First-principles data

r2SCAN+rVV10 gives the reaction Ta-N-H* + BCl3 → Ta-N-BCl2* + HCl (next cycle's ligand exchange; following N-H* + TaCl5 → N-TaCl4* + HCl and then N-TaCl4* + NH3 → N-TaCl3(NH2)* + HCl and then N-TaCl3(NH2)* + NH3 → N-TaCl2(NH2)2* + HCl and then N-TaCl2(NH2)2* + NH3 → N-TaCl(NH2)3* + HCl and then N-TaCl(NH2)3* + NH3 → N-Ta(NH2)4* + HCl; the grafted Ta is bonded to one NH of the surface) on β-Si₃N₄(0001) slab with 6.0 NH₂ and 6.0 NH surface sites per nm² (1.50 nm² cell) a highest occupied level of the slab relative to the vacuum level before the reaction of -4.37 eV, an E_LUMO of the slab vs. vacuum (before the step) of -0.98 eV, a vacuum-aligned highest occupied eigenvalue of the slab in the final state without any gas-phase product of -4.95 eV and a slab ε_LUMO referenced to the vacuum level (after the step, any evolved gas removed) of -2.05 eV.

RPBE//rev-vdW-DF2 gives SiHI₂* dissociation to SiHI* + I* over Si-terminated HfSi(210) (lattice constants b < c < a) (remark: an adsorbate has partly split) an E_TS − E_IS, with the adsorbed reactant as initial state of 0.16 eV.

rev-vdW-DF2//r2SCAN+rVV10 gives the etch step (*Ge)2(*SiH)Ge• + IF5(g) → (*Ge)2(*SiH)GeF + IF4(g) (the dangling bond taking F from IF5) on Si0.5Ge0.5(100)-(2×1), with one H on each dimer atom (1.22 nm² cell) (remark: not checked against measurements; one random arrangement of the alloy; other bonds change too) an overall reaction energy (isolated reactants to isolated products) of -0.97 eV, a ΔE_rxn from isolated reactants to adsorbed products (before desorption) of -2.58 eV and a desorption energy E_des of the volatile product of 1.62 eV.

harmonic transition-state theory on optB88-vdW//rev-vdW-DF2 gives the reaction (CH3)2NNH2* → CH3N(CH2)NH2* + H* on Ru(0001) precovered with 1.3 hfac per nm² (1.59 nm² cell, hfac: hexafluoroacetylacetonate) (remark: the same calculation in rev-vdW-DF2 missed its lab check on clean surfaces' barriers; may be too fast, as any rise to the separated fragments isn't counted) a log10 k_f(200 °C) in s⁻¹ of 7.1, a log10 k_f(300 °C) in s⁻¹ of 8.1 and a log10 k_f(400 °C) in s⁻¹ of 8.8.

HSE06 ΔSCF on r2SCAN+rVV10 geometries predicts that a surface F atom (bonded to Al, and to Si of the adsorbate; 0.1 Å above the adsorbate-free surface's top heavy atom) beside reacted SiMe3Cl (split into C3H9Si (on F) and Cl (on Al)) on AlN(0001) surface with three F atoms per four surface Al atoms (coverage 1.00 per nm²) (remark: its lab check passed, but had no case like this; the slab has an unscreened polarization field; the slab's own field lowers the top's lines by roughly 0.55 eV against the substrate's; other products may be lower) has an E_B(F 1s) (adsorbate-free surface E_vac = 0, calibrated to one experimental line) of 693.13 eV.

DD-RSH-CAM predicts that interstitial Ni in rhombohedral perovskite LaAlO₃ (remark: a lower state may be missing; the carriers may be the host's own; a charge may not be stable; a further charge may be stable; this method missed its lab check) has a max. stable charge state q of 4 e.

RPBE//rev-vdW-DF2 gives the reaction SiH3CH3* → SiH2CH3* + H* on Si-terminated C54-TiSi2(111) precovered with 8.8 Br per nm² (1.36 nm² cell) (remark: the layer has a lower arrangement that the search missed; the surface itself rearranges; the search may have missed a lower arrangement of the layer; may include a further rebuilding of the surface; the layer is metastable; it binds differently on the clean surface; the clean surface's value is doubtful) a difference in gas-referenced transition-state energy between the covered and clean surfaces (covered − clean) of 1.54 eV.

GGA-PBEsol predicts that a single Si vacancy at the Si-terminated C11b-WSi₂(112) surface (top atoms shifted to the lowest form found in the cut's own cell) (remark: the same calculation in r2SCAN missed its lab check on pure metals' adatoms; may depend on the cell's size; this form of the face wouldn't be stable in equilibrium) has an activation energy for migration along [111̄] of 1.01 eV and a migration barrier across [111̄] of 0.25 eV.

r²SCAN predicts that Au substituting for Al in alpha-Al₂O₃ (space group R3̄c, rhombohedral) (net spin 2 μB at charge 0 and 1 μB at charge -1) (remark: such values missed their lab check) has a Franck–Condon shift d_FC in charge state 0, from the geometry of charge state -1 of 1.27 eV, a Huang–Rhys factor in charge state 0, starting from the geometry of charge state -1 of 32, an accepting-mode phonon energy ħΩ for charge state 0, along the 0/-1 configuration coordinate of 31 meV, a Franck–Condon shift d_FC in charge state -1, from the geometry of charge state 0 of 1.36 eV, a Huang–Rhys factor in charge state -1, starting from the geometry of charge state 0 of 36 and an accepting-mode phonon energy ħΩ for charge state -1, along the 0/-1 configuration coordinate of 30 meV.

ωB97M-V//ωB97X-D3(BJ) gives the gas-phase ion-pair formation e⁻ + SbCl2(OSiMe3) → SbCl2⁻ + OSiMe3⁺ (rearranged) + e⁻ (remark: not checked against measurements; a ground state's spin is unsure) an E_th (thermochemical, 0 K) of 7.90 eV.

PBEsol on HSE06 geometries gives Mg substituting for In complexed with Mg substituting for In in bixbyite In₂O₃ (charge -1, spin 1/2, on the In site with 6 O at a mean 2.18 Å and the In site with 6 O at a mean 2.19 Å, about C1 symmetry, nucleus: In with 5 O at 2.11 to 2.20 Å, 2.56 Å from the atom with the most spin) (remark: this charge is never the stable one) an e²Qq/h of ¹¹⁵In of 111 MHz and a net spin within the atom's Voronoi cell of 0.000 electrons.

DD-PBE0 on HSE06 geometries gives N on O's site next to Si on Hf's site in HfSiO4 (space group I41/amd) (charge 0, spin 1/2, about Cs symmetry, nucleus: Si with 5 O at 1.80 to 2.00 Å, 1 N at 1.93 Å and 1 Si at 2.61 Å, part of the defect, 1.93 Å from the atom with the most spin) a net spin within the atom's Voronoi cell of -0.013 electrons.